DFT-LDA run on LaAuS2 (Pc), neutral S vacancy (next to 2 Au), 32-atom cell, from the pure elements (remark: doubtful: it includes the strain energy of another functional's geometry) finished: formation energy E_f = 2.67 eV
GGA-PBEsol run on RbNaSe (P4/nmm), (100) surface, 7.2 Å film finished: electron affinity χ = 2.24 eV
GGA-PBEsol run on Zr4NiP (P4/mcc) finished: near-Fermi-level density of states (DOS, window half-width ≈ 0.4 eV) = 0.919 states/eV per atom
vdW-DF3-opt2 run on ZnAu3Ba4 (No. 25) finished: near-Fermi-level density of states (DOS, window half-width ≈ 0.4 eV) = 0.751 states/eV per atom
TM run on Ir3Nb (No. 194) (remark: doubtful: it includes the strain energy of another functional's geometry) finished: ΔE_f = -0.63 eV per atom
HSE run on inverse Heusler Fe2CoSi (F-43m), neutral Si vacancy, 32-atom cell (remark: doubtful: the run may have ended in a false, metastable or unconverged electronic or spin state) finished: near-Fermi-level density of states (DOS, window half-width ≈ 0.4 eV) = 0.363 states/eV per atom, spin polarization near the Fermi level = -17.53 %, total spin magnetic moment of the cell = 50.12 μ_B, maximum spin magnetic moment on a single atom = 3.099 μ_B
TM run on RhRb3H6 (No. 225), strontium substitutional on rubidium (6-fold site), 1 out of 12 finished: ΔE_sub = 0.77 eV
HSE12 run on Al2RhTa (No. 123), tungsten substitutional on tantalum, 1 out of 8 finished: near-Fermi-level density of states (DOS, window half-width ≈ 0.4 eV) = 0.227 states/eV per atom